First-principles data

Crystal, Space group, Case, Theory, Remark, Result
gas-phase ion-pair formation e⁻ + Hf(NMe2)(OH)3 → Hf(NMe2)(OH)2⁺ + OH⁻ + e⁻, -, -, PBE0-D3(BJ)//ωB97X-D3(BJ), not checked against measurements, thermochemical threshold at 0 K 9.84 eV
surface reaction CH₃CHI_ads → CH₂CHI_ads + H_ads on single-crystal Ru(0001), -, -, harmonic transition-state theory on optB88-vdW//rev-vdW-DF2, the same calculation in rev-vdW-DF2 missed its lab check on barriers; a reactant or product has no intact minimum; further bonds break past the saddle, log10 kf(200 °C) in s⁻¹ 13.0; log10 kf(300 °C) in s⁻¹ 13.1; log10 kf(400 °C) in s⁻¹ 13.1
amorphous In-Ga-Zn oxide (In:Ga:Zn = 4:1:1), -, "In atom (bonded to 6 O; 3.75 Å from the defect) at an O vacancy (charge +2; the missing O was bonded to 3 In and 1 Ga; nearest metals In at 2.2 Å, In at 2.4 Å, Ga at 2.6 Å, In at 2.8 Å and In at 3.8 Å)", DFT (r2SCAN), "such values missed their lab check, which had only other elements; a learned potential made the glass", ¹¹⁵In quadrupole coupling C_Q (eQV_zz/h) 267 MHz; EFG asymmetry parameter η 0.26
gas-phase reaction MoO2(acac)2 → MoO2(acac) + acac, -, acac: acetylacetonato, PBE0-D3(BJ), -, closest Mo···O distance to the leaving ligand in the undissociated reactant 2.001 Å; d_max(Mo-O) to the leaving ligand in the reactant 2.218 Å; total Wiberg-Mayer bond order to the dissociating ligand 0.79; total Bader charge of the departing ligand in the reactant complex -0.60 e; electronic bond dissociation energy without fragment relaxation 463 kJ/mol
(110) bcc Mo/(111) fcc Cu junction incorporating 7.8 interfacial N atoms per nm² of contact area, -, "bottom layer named first, 11:14 surface-cell coincidence, residual strain ≤ 1.7%, close-packed rows at 4° to those of the preceding crystal", RPBE, the same calculation in r2SCAN missed its lab check; an idealized interface, W_sep at the weakest cut 1.33 J m-2
Zn₁₁Y₃, Immm, "r2SCAN-relaxed structure, a < b < c", r2SCAN + Boltzmann transport with a constant mean free path, not checked against measurements, "Δρ⊥/ρ0 (orbital, averaged over three axes, Bλ = 100 T·nm) 3.6 %; Δρ⊥/ρ0 (orbital, averaged over three axes, Bλ = 1000 T·nm) 82 %; orbital Δρ∥/ρ0 averaged over three axes at Bℓ = 100 T·nm 1.6 %; orbital Δρ∥/ρ0 averaged over three axes at Bℓ = 1000 T·nm 27 %"
bare monoclinic HfO2(-111), -, "ordered monolayer of the phosphonic acid C2H7O3P (R-PO(OH)2 → RPO3H* + H*, R = ethyl, H* on a surface anion), 4.58 molecules per nm², 2 per cell", rev-vdW-DF2, "not checked against measurements; a proton has passed between the heads, so the equation gives their average form", "monolayer formation energy per molecule from the uncoated substrate and the vapor (negative values favorable) -2.88 eV; areal reaction energy ΔE/A (uncoated surface and gas as reference, ΔE < 0 favorable) -13.2 eV/nm²"
gaseous Al(CH3CH(CH2)CH3)2(N(CH3)2), -, 10 Pa in N₂ carrier gas at 100 Pa, unimolecular rate theory on r2SCAN-D4//PBE0-D3(BJ), the same calculation in ωB97M-V missed its lab check on main-group rates, log10(k_tot/s⁻¹) for one-step unimolecular decomposition at 100 °C -3.4; log10(k_tot/s⁻¹) for one-step unimolecular decomposition at 200 °C 0.1; log10(k_tot/s⁻¹) for one-step unimolecular decomposition at 300 °C 2.4; log10(k_tot/s⁻¹) for one-step unimolecular decomposition at 400 °C 4.1; T_dec (total one-step unimolecular decomposition rate = 0.01 s⁻¹) 135 °C
reduced-density amorphous InGaZnO₄ (ρ = 5.24 g cm⁻³), -, "Zn atom (neighbours O at 1.87, 1.91 and 1.99 Å; H at 1.74 Å; nearest metal Ga at 2.84 Å; 1.74 Å from the defect) at interstitial H (charge 0; as H on metal; nearest metals Zn at 1.7 Å, Zn at 1.8 Å, In at 3.0 Å, Zn at 3.1 Å and Ga at 3.5 Å)", HSE06 on r2SCAN geometries, a learned potential made the glass; the structure isn't a minimum in HSE06; the isotropic part lacks core polarization; this form is never the stable one in HSE06, ⁶⁷Zn Fermi contact coupling constant -18.3 MHz; ⁶⁷Zn hyperfine tensor eigenvalue closest to zero 6.2 MHz; intermediate-magnitude principal value of the ⁶⁷Zn hyperfine tensor -26.8 MHz; ⁶⁷Zn hyperfine coupling Azz (largest-magnitude principal value) -34.2 MHz
non-crystalline SiO₂ with 4.1 surface OH groups per square nanometer, -, "reaction O-H* + HfCl4 → O-HfCl3* + HCl at a full inhibitor layer of 2,2,6,6-tetramethyl-3,5-heptanedione (enol) (bound by Hthd + OH* → C11H19O2* + H2O; 1.4 per nm²), A = 1.45 nm², P = 10 Pa", transition-state theory on rev-vdW-DF2//r2SCAN+rVV10, not checked against measurements; a higher saddle may lie on the way; an unconfirmed saddle; one patch of a glass that a learned potential made; the reference layer relaxed to a lower form; the slab has a lower form; with estimated vibrations, kB T² d ln k/dT for the reaction from the adsorbed state at 250 °C 0.68 eV; base-10 logarithm of the unimolecular rate constant from the adsorbed state in s⁻¹ at 250 °C 6.5; log10 of the rate constant of the reverse reaction in s⁻¹ at 250 °C 10.4; log10 of the fraction of impinging molecules that react at 250 °C -3.8
bare Cu(111) versus amorphous SiO2 with 4.1 OH per nm², -, "initial uptake of tetraisopropoxohafnium with no inhibitor, precursor at 10 Pa", transition-state theory on optB88-vdW//r2SCAN+rVV10 (no better than guessing on published processes), "r2SCAN+rVV10 missed its lab check on sticking probabilities; first steps on ideal surfaces, not a film's selectivity; one patch of a glass that a learned potential made; the slab has a lower form; this approach missed its lab check on selectivity; uptake on Cu(111) may be too high", base-10 logarithm of the uptake rate on Cu(111) relative to SiO₂ at 150 °C 0.0
gaseous HNSi, -, name: iminosilylene, ωB97M-V without VV10//ωB97X-D3(BJ), -, electric dipole moment 0.56 D; isotropic static electronic polarizability 5.45 Å^3
surface reaction N₂H₄* + I* ⟶ NH₂NH* + HI* on the Mo(111) slab, -, -, harmonic transition-state theory on rev-vdW-DF2, this method missed its lab check on barriers, "log10 of the forward rate coefficient in s⁻¹ per surface site at 200 °C, for unit coverages of the reactants -9.1; log10 of the forward rate coefficient in s⁻¹ per surface site at 300 °C, for unit coverages of the reactants -4.9; log10 of the forward rate coefficient in s⁻¹ per surface site at 400 °C, for unit coverages of the reactants -2.0; log10(k_rev/s⁻¹) at 300 °C, per site at unit coverages 4.7"
gas-phase dissociative ionization e⁻ + SiH3CH2SiH2Me → SiH2Me + CH2SiH3⁺ (rearranged) + 2 e⁻, -, "parent molecule: 1,3-disilabutane", ωB97M-V//ωB97X-D3(BJ), not checked against measurements, thermochemical threshold at 0 K 10.71 eV
TiO₂ in its rutile form, -, "(101) film strained 25% of the way to the lattice of RuO2, space group P21/c, the ideal rutile cell's axes, single domain at 0 K and fixed strain", r2SCAN+rVV10 with PBEsol's Born charges and ε∞, this method missed its lab check; functionals disagree over twofold along one direction; undoped rutile TiO2 comes out much too soft, avg. static dielectric constant κ 287; static relative permittivity along the film normal 361; static κ along the a axis 255; static εr along b 226; zero-frequency relative permittivity for E ∥ c 380
a shorted capacitor of tetragonal (P4mm) PbTiO3 (001) between RuO2-ended SrRuO3(001) electrodes, -, "17 cation planes thick, ending in PbO, at -1% biaxial strain, cubic perovskite SrRuO3 strained to fit the film, abrupt single-domain model", LDA on r2SCAN+rVV10 geometries, "the same calculation in r2SCAN+rVV10 missed its lab check; sensitive to spin; carriers spilled into the film in r2SCAN+rVV10, so barriers and fields reflect a pinned band edge, not the interface; includes any change in the interface's bonding", ΔΦB for electrons (P away from electrode − P toward electrode) 1.29 eV
polar o-Hf₀.₅Zr₀.₅O₂ with 6.25% of the cations replaced by Si, -, "(111) film, in-plane biaxial strain -1%, a single quasi-random Hf₁₅Zr₁₅Si₂O₆₄ configuration", DFT-PBEsol, not checked against measurements, calculated electronic band gap (counting any defect levels) 4.05 eV
AlClI₂(ads) on Al₃Ti(110) with Al termination, -, -, rev-vdW-DF2, "this method missed its lab check on binding energies; some starts fell apart, so it may be short-lived", free energy of adsorption with harmonic vibrational contributions at 200 °C and 10 Pa -0.96 eV; free energy of adsorption with harmonic vibrational contributions at 300 °C and 10 Pa -0.69 eV; free energy of adsorption with harmonic vibrational contributions at 400 °C and 10 Pa -0.42 eV
elementary step TiCl₃* → TiCl₂* + Cl* on the Si termination of C54-TiSi₂(111) at 13.2 nm⁻² Si precoverage, -, surface cell area 1.36 nm², r2SCAN+rVV10//rev-vdW-DF2, this method puts whole depositions too far uphill; the surface itself rearranges; an adsorbed state may be short-lived; the search may have missed a lower arrangement of the layer, reaction energy with each species adsorbed separately -0.41 eV
"Br⁻ formation from gaseous GeFBr₃ by electron-induced ion-pair dissociation, leaving GeFBr₂⁺", -, -, ωB97M-V//ωB97X-D3(BJ), not checked against measurements, thermochemical threshold at 0 K 8.40 eV
amorphous phase of In-Ga-Zn-O with 10:1:1 cation stoichiometry, -, "O atom (bonded to 3 In; 3.93 Å from the defect) at interstitial H (charge -1; as H on metal; nearest metals In at 1.9 Å, In at 2.2 Å, In at 2.5 Å, In at 3.4 Å and In at 3.6 Å)", HSE06 on r2SCAN geometries, such values missed their lab check; a learned potential made the glass; usually not the lowest form at this charge; includes a lasting rearrangement of the glass, ¹⁷O NMR quadrupolar coupling parameter C_Q 4.23 MHz
"tetragonal (P42/nmc) ZrO₂ co-doped with Al on 6.25% and Ge on 3.12% of the cation sites, with compensating vacancies on 1.56% of the O sites", -, "zero stress, one Zr₂₉Al₂GeO₆₃ special quasirandom structure (SQS)", DFT (r2SCAN), the same calculation in r2SCAN+rVV10 missed its lab check; the polar phase is strongly distorted, relative energy (polar Pca2_1 phase = 0) -22.0 meV per formula unit
amorphous TiO2 with 4.1 OH per nm², -, "reaction [C6H6N]* + MoCl5 → Cl* + [C6H6N]MoCl4 at a full inhibitor layer of aniline (bound by aniline + OH* → C6H6N* + H2O; 2.7 per nm²), 1.46 nm² cell, gas at 10 Pa", transition-state theory on optB88-vdW//r2SCAN+rVV10, "not checked against measurements; from a constrained structure, not a true saddle; in the adsorbed product the ligand only bridges to the surface; its electronic state is in doubt; one patch of a glass that a learned potential made; the products lie above the transition state; with estimated vibrations", "log10 of net reaction events per site per second at 250 °C, disregarding competing reactions 4.1; log10 of net reaction events per site per second at 400 °C, disregarding competing reactions 4.1; log10 of net reaction events per site per second at 550 °C, disregarding competing reactions 4.0"
amorphous phase of In-Ga-Zn-O with 1:1:4 cation stoichiometry, -, "H atom (of a hydroxyl; nearest O at 1.002 and 1.64 Å; its O has Zn at 2.00 Å (which has 4 O), Zn at 2.03 Å (4 O), Zn at 2.08 Å (6 O)) at interstitial H (charge +1; as a hydroxyl; nearest metals Zn at 2.4 Å, Zn at 2.4 Å, Zn at 2.5 Å, Zn at 2.7 Å and Zn at 2.8 Å)", LAK on r2SCAN geometries, "such values missed their lab check, which had only other elements; a learned potential made the glass", ²H quadrupolar coupling constant (C_Q) 0.186 MHz; EFG asymmetry parameter η 0.01
F₂ adsorbed at the bare (111) facet of Cu₂O, -, "coverage 0.81 per nm², reacted: split into 2 × F (on Cu), 1 F-F bond opened", r2SCAN+rVV10, "the gap nearly closes, so it's sensitive to the cell and method; distant slab atoms move, so it may depend on the cell's size; the surface is metastable, as it has a lower form", total Bader charge of the atoms originally in the adsorbate -1.40 e; vacuum-level change caused by the adsorbate 0.71 eV; size of the Hirshfeld-partitioned spin moment on the adsorbed species 0.08 μB
Al-terminated θ-CuAl2(110) / 4 atomic planes of hcp Ru(0001) / Al-terminated θ-CuAl2(110) junction, -, "bottom-to-top order, commensurate at 1:3:1 surface unit cells, ≤3.1% strain, close-packed directions aligned", DFT (r2SCAN), an idealized interface, interlayer spacing (between the Ru and the upper CuAl2) 1.77 Å; minimum Ru–Al separation between Ru and the overlying CuAl₂ 2.45 Å; minimum Ru–Cu separation between Ru and the overlying CuAl₂ 2.65 Å
clean (111) surface of platinum, -, "reaction HfCl4 → HfCl3* + Cl*, 1.07 nm² supercell", optB88-vdW//r2SCAN+rVV10, not checked against measurements; its electronic state is in doubt, "reaction energy with the products still adsorbed, referenced to the separated reactants -1.47 eV"
isolated system of one neutral carbon atom and one neutral silver atom, -, "ΔE = E_pair − ΣE_atom, lowest electronic state identified", scalar-relativistic ωB97M-V, not checked against measurements, interaction energy at a separation of 1.6 Å 0.171 eV; interaction energy at a separation of 1.8 Å -1.280 eV
reaction Ir(EtCp)(CO)2* → Ir(cyclo[C(CHCH3)CHCHCHCH])(CO)2* + H* on Ir(111), -, -, r2SCAN+rVV10//rev-vdW-DF2, this method puts whole depositions too far uphill, reaction energy with each species adsorbed separately -0.85 eV
H-covered Ge(001)-2×1, -, "reaction PH3(g) + H* → PH2* + H2(g) (exchange with a surface group; the two bonds swap partners) at a surface Ge atom, 2.56 nm² cell", r2SCAN+rVV10, -, "d(P–Ge) at the TS (bond formed) 2.74 Å; TS distance between the two H atoms that become bonded 0.99 Å; R(P-H) in the transition-state geometry, bond broken 1.67 Å; R(Ge-H) in the transition-state geometry, bond broken 1.87 Å; lower bound on the imaginary vibrational wavenumber of the transition state 1180 1/cm"
Ga3≡N• dangling bond near the Si₃N₄/polar GaN interfaces, -, "0.8 Å into the GaN from interface 2, the N face, (000-1), of GaN against Si3N4, total charge 0, reaction: N-H + H′2 → N-H′ + HH′", HISS, one path at one site in one model; an end point may not be fully relaxed; not checked against measurements, energy of the final state with respect to the neutral passivated site alone and a free H₂ molecule 0.34 eV
monoclinic ZrO₂, P2₁/c, "(C_O + V_O) complex, charge -1, spin 1/2, on the O site with 4 Zr at a mean 2.21 Å and the O site with 3 Zr at a mean 2.09 Å, about C1 symmetry, nucleus: C with 4 Zr at 2.10 to 2.19 Å, part of the defect, 4.38 Å from the atom with the most spin", r2SCAN on HSE06 geometries, -, atomic spin population (Voronoi partitioning) 0.047 electrons